DFT results

Compound & Case & Theory & Remark & Result \\
\hline
polar orthorhombic (Pca21) HfO2 with Sr on 3.12% of the cation sites and compensating vacancies on 1.56% of the O sites & (111) film at -1% biaxial strain, one quasi-random Hf31SrO63 cell & r2SCAN+rVV10 & - & Bader charge of Sr (average) 1.59 e; Bader charge of Hf (average) 2.72 e; Bader charge of O (average) -1.37 e \\
P21/c ZrO2 with 3.12% of the cations replaced by Sr, charge-balanced by O vacancies at 1.56% site concentration & clamped to the polar phase's (001) plane at -2% biaxial strain, in its own lowest orientation, one quasi-random Zr31SrO63 cell & r2SCAN+rVV10 & - & Bader charge of Sr (average) 1.59 e; Bader charge of Zr (average) 2.67 e; Bader charge of O (average) -1.34 e \\
P21/c Hf0.75Zr0.25O2 with 6.25% of the cations replaced by Sr, charge-balanced by O vacancies at 3.12% site concentration & stress-free, one quasi-random Hf23Zr7Sr2O62 cell & r2SCAN+rVV10 & - & Bader charge of Sr (average) 1.60 e; Bader charge of Hf (average) 2.72 e; Bader charge of Zr (average) 2.67 e; Bader charge of O (average) -1.36 e \\
polar orthorhombic (Pca21) Hf0.5Zr0.5O2 with Sr on 3.12% of the cation sites and compensating vacancies on 1.56% of the O sites & (001) film at -3% biaxial strain, one quasi-random Zr16Hf15SrO63 cell & r2SCAN+rVV10 & - & Bader charge of Sr (average) 1.58 e; Bader charge of Hf (average) 2.72 e; Bader charge of Zr (average) 2.68 e; Bader charge of O (average) -1.35 e \\
t-HfO2:Sr (P42/nmc) with 9.38% Sr on the cation sublattice and 4.69% charge-compensating V_O on the O sublattice & stress-free, one quasi-random Hf29Sr3O61 cell & r2SCAN+rVV10 & the tetragonal cell is distorted, and is tetragonal only on average & Bader charge of Sr (average) 1.59 e; Bader charge of Hf (average) 2.72 e; Bader charge of O (average) -1.37 e \\
polar orthorhombic (Pca21) ZrO2 with Sr on 6.25% of the cation sites and Mo on 6.25% of the cation sites & stress-free, one quasi-random Zr28Sr2Mo2O64 cell & r2SCAN+rVV10 & - & Bader charge of Sr (average) 1.59 e; Bader charge of Zr (average) 2.68 e; Bader charge of Mo (average) 2.84 e; Bader charge of O (average) -1.31 e \\